Compound, Symmetry, Case, Theory, Remark, Result
hexagonal zirconium boride, P6/mmm, "Ge dissolved, chemical potentials bounded by the elemental phases or spontaneous vacancy formation, competing compounds not considered", optB86b-vdW on r2SCAN geometries, the same calculation in r2SCAN missed its lab check; may not be converged with the cell's size; this route is in doubt, "equilibrium activation energy of diffusion by Zr vacancies, from its most stable site (Zr-rich) 13.72 eV; equilibrium activation energy of diffusion by Zr vacancies, from its most stable site (B-rich) 6.06 eV"
orthorhombic zirconium disilicide, Cmcm, "Re dissolved, chemical potentials bounded by the elemental phases or spontaneous vacancy formation, competing compounds not considered", PBEsol on r2SCAN geometries, the same calculation in r2SCAN missed its lab check; this route is in doubt, "equilibrium activation energy of diffusion by Zr vacancies, from its most stable site (Zr-rich) 9.91 eV; equilibrium activation energy of diffusion by Zr vacancies, from its most stable site (Si-rich) 5.35 eV"
ZrC, Fm-3m, "dissolved Ti, rich limits set by the pure elements or spontaneous vacancies, ignoring other compounds", optB86b-vdW on r2SCAN geometries, the same calculation in r2SCAN missed its lab check; this route is in doubt, "equilibrium activation energy of diffusion by Zr vacancies, from its most stable site (Zr-rich) 12.17 eV; equilibrium activation energy of diffusion by Zr vacancies, from its most stable site (C-rich) 10.98 eV"